Computed values

- ordered Hf0.5Ti0.5O2 (010) (#7), thickness t = 9.8 Å: DFT (LDA) γ_surf 1.29 J/m2
- WGeSi (I4mm), (110) surface, 7.0 Å film: PET-MAD-S 1.6 (machine-learned potential) γ_surf 1.82 J/m2
- Co2GeSi (P21), (100) surface, 4.5 Å film: PET-OMat-S (machine-learned potential) γ_surf 1.41 J/m2
- intermetallic ScAg2Al (110) (#225), thickness t = 6.9 Å: DFT-PBEsol γ_surf 1.34 J/m2